DFT results

* Fe53Ni (space group R32): r²SCAN V/N 12.2 Å^3/atom
* Mg17Al11Si (space group Cm): r²SCAN V/N 19.6 Å^3/atom